Compound	System	Functional	Remark	0 K thermochemical limit for the reaction [eV]
gas-phase ion-pair formation e⁻ + SiMe2F2 → SiMeF2⁺ + CH3⁻ + e⁻	-	CCSD(T)//ωB97X-D3(BJ)	not checked against measurements	11.79
gas-phase dissociative ionization e⁻ + PH(NHMe)2 → P(NHMe)2⁺ + H + 2 e⁻	-	PBE0-D3(BJ)//ωB97X-D3(BJ)	not checked against measurements	8.77
gas-phase dissociative electron attachment e⁻ + In(Me-amd) → In⁻ + Me-amd	Me-amd: N,N'-dimethylacetamidinato	B2GP-PLYP-D3(BJ)//ωB97X-D3(BJ)	not checked against measurements; an atom's spin-orbit lowering may be too small	3.19
gas-phase EI fragmentation pathway SF2Br + e⁻ → SFBr + F⁺ + 2e⁻	-	CCSD(T)//ωB97X-D3(BJ)	not checked against measurements	19.29